Calculated properties

W4BaO12 [Im-3m], P substitutional on O (P_O), on 1 of 24 sublattice sites by r²SCAN -> substitution energy 6.6 eV
Ta2YN4 [Cmcm], As substitutional on N (As_N) (next to 3 Ta and 2 Y), on 1 of 24 sublattice sites by HSE06 -> substitution energy 4.9 eV
BaMgPt2Zn [I-4m2], Au substituting for Pt, 1 in 10 by r2SCAN+SOC (remark: doubtful: it includes the strain energy of another functional's geometry) -> substitution energy 0.3 eV
K2Mg2AsBi [P4mm], Ca substitutional on Mg (Ca_Mg), on 1 of 8 sublattice sites by LDA (remark: doubtful: it includes the strain energy of another functional's geometry) -> substitution energy -0.6 eV
trirutile-type Bi2MgO6, Na substitutional on Bi (Na_Bi), on 1 of 8 sublattice sites by r2SCAN+rVV10 -> substitution energy 6.4 eV
Ni4Pt3Ge4 [P3m1], Pd substitutional on Pt (Pd_Pt) (14-fold site), on 1 of 9 sublattice sites by r2SCAN+rVV10 -> substitution energy -0.1 eV
Sn4ZnRh2 [R-3m], Ag substitutional on Zn (Ag_Zn), on 1 of 4 sublattice sites by LDA (remark: doubtful: it includes the strain energy of another functional's geometry) -> substitution energy 0.1 eV
KIO3 [R3c], Cd substitutional on K (Cd_K), on 1 of 6 sublattice sites by rSCAN (remark: doubtful: it includes the strain energy of another functional's geometry) -> substitution energy 3.7 eV
Al5Ga3P5Sb3 [Pmm2], Si substitutional on Al (Si_Al) (site 2 of 5), on 1 of 10 sublattice sites by r2SCAN+rVV10 (remark: doubtful) -> substitution energy 1.7 eV
In2YKCl6 [R3], Tl substitutional on In (Tl_In) (site 2 of 2), on 1 of 6 sublattice sites by r²SCAN -> substitution energy -0.5 eV
TiAl2 [I41/amd], W substituting for Ti, 1 in 8 by rev-vdW-DF2 (remark: doubtful: it includes the strain energy of another functional's geometry) -> substitution energy 1.5 eV
Cu3SbSe4 [I-42m], Sc substituting for Sb, 1 in 4 by HSE06 -> substitution energy -2.4 eV
NiTiHfSi2 [I-4m2], Nb substitutional on Hf (Nb_Hf), on 1 of 5 sublattice sites by optB86b-vdW (remark: doubtful: it includes the strain energy of another functional's geometry) -> substitution energy 0.7 eV
ZnRa2TeO6 [Fm-3m], Ga substitutional on Zn (Ga_Zn), on 1 of 4 sublattice sites by HSE06 (remark: doubtful: it includes the strain energy of another functional's geometry) -> substitution energy 0.3 eV
β-MoGe2 [I4/mmm], Fe substitutional on Ge (Fe_Ge), on 1 of 18 sublattice sites by r2SCAN+rVV10 -> substitution energy 1.2 eV
tetragonal perovskite TiPbO3, Sc substitutional on Pb (Sc_Pb), on 1 of 8 sublattice sites by PET-OMat-S (machine-learned potential) -> substitution energy -4.1 eV
Sr3Pt4Ga7 [P-1], Fe substituting for Pt (5-fold site), 1 in 8 by PET-OMat-S (machine-learned potential) -> substitution energy 2.4 eV
InZn2Au2 [I4/mmm], Pb substitutional on In (Pb_In), on 1 of 5 sublattice sites by r²SCAN -> substitution energy 0.0 eV
Ti3SiC [Cmcm], Mo substituting for Ti (14-fold site), 1 in 18 by PET-OMat-S (machine-learned potential) -> substitution energy 0.5 eV
Sn2Pd4CaSr [P-6m2], In substitutional on Sn (In_Sn), on 1 of 8 sublattice sites by PBEsol -> substitution energy 0.3 eV
Sc4AsTe3 [I4/mmm], I substitutional on Te (I_Te) (site 1 of 2), on 1 of 12 sublattice sites by r²SCAN -> substitution energy 1.2 eV
Sc6As2Te3Se [P-1], Cl substitutional on Te (Cl_Te) (site 1 of 2), on 1 of 9 sublattice sites by HSE06 -> substitution energy 0.2 eV
Sr2B2S5 [P1], Ba substituting for Sr (8-fold site), 1 in 8 by MACE-MPA-0 (machine-learned potential) -> substitution energy 0.1 eV
Zn3STe2 [C222], Al substitutional on Zn (Al_Zn) (next to 4 Te), on 1 of 12 sublattice sites by PBEsol -> substitution energy 0.8 eV
Ta3Ru4Al [P4/mmm], Ge substituting for Al, 1 in 4 by MS-PBEl (remark: doubtful: it includes the strain energy of another functional's geometry) -> substitution energy 1.2 eV
TlRbI2 [R3m], Hg substitutional on Tl (Hg_Tl), on 1 of 7 sublattice sites by r²SCAN -> substitution energy 1.8 eV
Sc2Y2CSb2 [I4/mmm], Bi substitutional on Sb (Bi_Sb), on 1 of 10 sublattice sites by BEEF-vdW (remark: doubtful: it includes the strain energy of another functional's geometry) -> substitution energy 0.7 eV
D019 InTi3, Cd substitutional on Ti (Cd_Ti), on 1 of 18 sublattice sites by HSE06 -> substitution energy 0.6 eV
Sr3Au9Ag2 [C2/m], Zn substituting for Au (8-fold site), 1 in 18 by r²SCAN -> substitution energy 0.0 eV
B3 BeTe, Si substitutional on Te (Si_Te), on 1 of 27 sublattice sites by r2SCAN+D3(BJ) (remark: doubtful: it includes the strain energy of another functional's geometry) -> substitution energy 4.0 eV
Cd2SnO4 [Pbam], Be substituting for Sn, 1 in 4 by PBEsol (remark: doubtful) -> substitution energy 3.3 eV
GaPO2S2 [P1], Te substitutional on S (Te_S) (site 1 of 2), on 1 of 12 sublattice sites by optB86b-vdW (remark: doubtful: it includes the strain energy of another functional's geometry) -> substitution energy 1.3 eV